Computed values

RPBE run on LaRh3Sb2 (C2/m), (100) facet, slab: large finished: RPBE-calculated nitrogen adsorption energy ΔE_N* = 0.29 eV, RPBE-calculated oxygen adsorption energy ΔE_O* = -0.86 eV, difference in energy of adsorption (N minus O) at the GGA-RPBE level = 1.156 eV